First-principles data

BiMn₂Sb₃ [Fmm2] | GGA-PBEsol | volume: 20.7 Å3/atom
Pt₇V₆ [R-3m] | r²SCAN (remark: doubtful) | density of states within about 0.4 eV of the Fermi energy: 0.905 states/eV per atom | spin polarization ratio near the Fermi energy: 15.65 % | largest on-site spin moment: 2.495 Bohr magnetons
Zn₂Pd₃AgCa₄ [C2] | r²SCAN+rVV10 | density of states within about 0.2 eV of the Fermi energy: 0.426 states/eV per atom
CuPt-ordered In₂PAs | GFN1-xTB (tight binding) | volume: 27.2 Å3/atom
pyrochlore Mo₂Y₂O₇, +1% biaxial strain parallel to (001) | HSE | net magnetic moment μ: 0.36 μB per atom
V₂Ca₃O₈ [C2/m], uniaxial strain ∥ [010]: -2.25% | r²SCAN | cell parameter a: 9.876 Å | length of lattice vector b: 5.382 Å | lattice constant c: 6.925 Å | density: 3.478 g cm⁻³ | mean NN distance: 1.845 Å | distance from vanadium to the closest atom in its first coordination shell: 1.687 Å [experiment: unstrained V2Ca3O8 (II, trigonal, R3c): density = 3.172 g/cm³]
TlAgRb₂F₆ [C2/m], uniaxial strain ∥ [100]: +2% | HSE | longest F–neighbour distance in the first coordination sphere: 2.494 Å | strain averaged over the two transverse directions: -0.737 %
PdNb2S6, sheet | rev-vdW-DF2 | work function φ: 5.80 eV